DFT results

formula & case & method & electron band mass [mₑ] \\
\hline
In6Se5S & sheet, +2% biaxial strain in its plane & r2SCAN & 0.20 \\